Computed values

compound, space group, functional, theoretical E_g [eV]
ZnRe2O8, P-3m1, r2SCAN+rVV10, 4.3